CoIr (space group R-3m, rhombohedral), ε_[0001] = -1.2%, uniaxial
functional: MACE-MPA-0 (machine-learned potential)
E_strained − E_unstrained: 2.465 meV/atom
tension-positive uniaxial stress: -5.129 GPa

InNPr3 (space group Pm-3m, cubic), -1.6% biaxial strain parallel to (001)
functional: PET-OMat-S (machine-learned potential)
E_strained − E_unstrained: 6.985 meV/atom
mean in-plane stress (negative in compression): -2.743 GPa

Ga8N5P3 (space group P3m1, trigonal), -1.5% biaxial strain parallel to (0001)
functional: PET-OMAD-S+D3(BJ) (machine-learned potential)
E_strained − E_unstrained: 4.843 meV/atom
mean in-plane stress (negative in compression): -3.747 GPa

BaSrTi2O6 (space group P4/mmm), +1% uniaxial strain along [110]
functional: MACE-MPA-0 (machine-learned potential)
E_strained − E_unstrained: 0.882 meV/atom
tension-positive uniaxial stress: 2.201 GPa

TiSiO4 (space group Cmmm), +2.4% uniaxial strain along [100], other dimensions held
functional: DFT-PBE
E_strained − E_unstrained: 7.269 meV/atom
tension-positive uniaxial stress: 10.52 GPa

Pb4SnS3Te2 (space group I4mm), +3% biaxial strain in the (001) plane, other dimensions held
functional: SevenNet-l3i5 (machine-learned potential)
E_strained − E_unstrained: 17.60 meV/atom
mean in-plane stress (negative in compression): 2.877 GPa

InS (space group I4/mcm, tetragonal), ε_[110] = +2.25%, uniaxial
functional: PET-OMat-S (machine-learned potential)
E_strained − E_unstrained: 1.025 meV/atom
tension-positive uniaxial stress: 0.546 GPa

SnGe (space group Pmna), -0.5% biaxial strain in the (001) plane
functional: PET-OMAD-S (machine-learned potential)
E_strained − E_unstrained: 0.293 meV/atom
mean in-plane stress (negative in compression): -0.328 GPa

C2GePb (space group P-4m2, tetragonal), ε_[110] = +1%, uniaxial
functional: PBE+D3
E_strained − E_unstrained: 0.813 meV/atom
tension-positive uniaxial stress: 1.748 GPa

O7Tl4V2 (space group P-3m1, trigonal), ε = +2% along [1-100], all other strain components zero
functional: PET-MAD-S 1.6 (machine-learned potential)
E_strained − E_unstrained: 1.171 meV/atom
tension-positive uniaxial stress: 0.966 GPa

Ba2O9SrTi3 (space group Cmmm, orthorhombic), +2% biaxial strain parallel to (001)
functional: SevenNet-l3i5 (machine-learned potential)
E_strained − E_unstrained: 9.323 meV/atom
mean in-plane stress (negative in compression): 5.634 GPa

ordered Si0.5Ge0.5 (space group Pmma, orthorhombic), -1% biaxial strain parallel to (010)
functional: rSCAN
E_strained − E_unstrained: 2.712 meV/atom
mean in-plane stress (negative in compression): -2.032 GPa